Task: estimate the r²SCAN result for DyReB4 [Pbam].
Answer: σ_abs/V for a small spherical nanoparticle in water at λ = 400–700 nm 12 μm²/μm³ and σ_abs/V for a small spherical nanoparticle in water at λ = 700–1350 nm 5.0 μm²/μm³

Q: What does r²SCAN give for monoclinic Mg3Au4Al7 [No. 12]?
A: The λ_dip (reflectance) is 600 nm and the reflectivity at the dip is 67 %.